{"compound": "SrCaI4", "space_group": "Cmmm", "method": "DFT (PBEsol)", "average electronic part of the relative permittivity": 3.659, "n∞ (orientational average)": 1.913}
{"compound": "Cd2Zn5Se7", "space_group": "R3m", "method": "DFT (PBEsol)", "remark": "doubtful", "average electronic part of the relative permittivity": 7.608, "average lattice thermal conductivity at 300 K [W m⁻¹ K⁻¹]": 5.313, "κph(300 K) perpendicular to the c axis [W m⁻¹ K⁻¹]": 5.871, "lattice thermal conductivity κL along c at 300 K [W m⁻¹ K⁻¹]": 4.196, "isotopically pure lattice thermal conductivity κ_pure at 300 K, averaged over x, y and z [W m⁻¹ K⁻¹]": 5.469, "n∞ (orientational average)": 2.758}
{"compound": "F1 La1 O3 Te1", "space_group": "P-1", "method": "DFT (PBEsol)", "average electronic part of the relative permittivity": 3.334, "n∞ (orientational average)": 1.826}
{"compound": "Ba2 Br1 Cl1 Mg1 S2", "space_group": "I4mm", "method": "r2SCAN meta-GGA", "average electronic part of the relative permittivity": 3.838, "n∞ (orientational average)": 1.959, "extraordinary minus ordinary refractive index": -0.046}
{"compound": "Cl6 Ir1 Na1 Rb2", "space_group": "Fm-3m", "method": "DFT (PBEsol)", "average electronic part of the relative permittivity": 3.227, "n∞ (orientational average)": 1.796, "extraordinary minus ordinary refractive index": 0.000}
{"compound": "Ag2 Ba1 F8", "space_group": "I422", "method": "r2SCAN meta-GGA", "average electronic part of the relative permittivity": 2.481, "n∞ (orientational average)": 1.575}
{"compound": "Ag2 Cs2 S4 Ti1", "space_group": "C222", "method": "DFT (PBEsol)", "average electronic part of the relative permittivity": 5.194, "n∞ (orientational average)": 2.279}
{"compound": "CaPtH4", "space_group": "Immm", "method": "r2SCAN meta-GGA", "average electronic part of the relative permittivity": 5.714, "n∞ (orientational average)": 2.390}
{"compound": "NaInPbO4", "space_group": "I-4", "method": "DFT (PBEsol)", "remark": "doubtful", "average electronic part of the relative permittivity": 4.104, "n∞ (orientational average)": 2.026}
{"compound": "Cl1 F2 Rb1", "space_group": "R-3m", "method": "DFT-LDA", "average electronic part of the relative permittivity": 2.079, "n∞ (orientational average)": 1.442, "extraordinary minus ordinary refractive index": 0.231}
{"compound": "O1 S3 Si2", "space_group": "C2", "method": "DFT (PBEsol)", "average electronic part of the relative permittivity": 4.584, "n∞ (orientational average)": 2.141}
{"compound": "Cl6 K1 Mg1 P1", "space_group": "P312", "system": "(10-10) in-plane biaxial strain of +2.4%", "method": "r2SCAN+D4", "average electronic part of the relative permittivity": 3.018, "n∞ (orientational average)": 1.737}
{"compound": "Br1 I2 In1 Sn1", "space_group": "Cm", "method": "DFT (PBEsol)", "remark": "doubtful", "average electronic part of the relative permittivity": 7.862, "n∞ (orientational average)": 2.804}
{"compound": "In2 Se4 Sr1", "space_group": "I422", "method": "r2SCAN+D4", "average electronic part of the relative permittivity": 6.119, "n∞ (orientational average)": 2.474, "extraordinary minus ordinary refractive index": 0.355}
{"compound": "In1 O4 P1", "space_group": "Cmmm", "method": "DFT (PBEsol)", "remark": "doubtful", "average electronic part of the relative permittivity": 4.391, "n∞ (orientational average)": 2.096, "experimental value": "In1 O4 P1 (orthorhombic, Cmcm): refractive index 1.608 (least principal value)"}
{"compound": "Cd1 Mg2 Se4 Zn1", "space_group": "P-4m2", "method": "PBEsol+U", "average electronic part of the relative permittivity": 5.861, "n∞ (orientational average)": 2.421, "extraordinary minus ordinary refractive index": -0.023}
{"compound": "NaAcSbH", "space_group": "P-6m2", "method": "DFT (PBEsol)", "remark": "doubtful", "average electronic part of the relative permittivity": 11.67, "n∞ (orientational average)": 3.416}
{"compound": "KZn2BO3Br2", "space_group": "R32", "method": "r2SCAN+D3(BJ)", "average electronic part of the relative permittivity": 2.558, "n∞ (orientational average)": 1.599, "extraordinary minus ordinary refractive index": 0.036}
{"compound": "Li4 Rb4 Se1 Te3", "space_group": "I4mm", "method": "DFT (PBEsol)", "average electronic part of the relative permittivity": 4.511, "n∞ (orientational average)": 2.124, "extraordinary minus ordinary refractive index": -0.084}
{"compound": "C1 F1 O3 Y1", "space_group": "P-62m", "method": "r2SCAN meta-GGA", "average electronic part of the relative permittivity": 3.069, "n∞ (orientational average)": 1.752, "extraordinary minus ordinary refractive index": 0.111}
{"compound": "O5 Ta2", "space_group": "Cmmm", "system": "(010) in-plane biaxial strain of +0.8%", "method": "r2SCAN meta-GGA", "average electronic part of the relative permittivity": 4.931, "n∞ (orientational average)": 2.221, "experimental value": "unstrained O5 Ta2 (phase not stated): electronic permittivity 4.84 (from refractive index squared), refractive index 2.27 (at 488 nm)"}
{"compound": "Ag1 Ca1 La1 S3", "space_group": "P2_1/m", "method": "DFT (PBEsol)", "remark": "doubtful", "average electronic part of the relative permittivity": 7.065, "average lattice thermal conductivity at 300 K [W m⁻¹ K⁻¹]": 1.796, "isotopically pure lattice thermal conductivity κ_pure at 300 K, averaged over x, y and z [W m⁻¹ K⁻¹]": 1.801, "n∞ (orientational average)": 2.658}
{"compound": "B6 P5 Sb1", "space_group": "P31m", "method": "DFT (PBEsol)", "remark": "doubtful", "average electronic part of the relative permittivity": 9.981, "n∞ (orientational average)": 3.159}
{"compound": "In2 O3 S3 Si2", "space_group": "P1", "method": "HLE16", "average electronic part of the relative permittivity": 4.839, "n∞ (orientational average)": 2.200}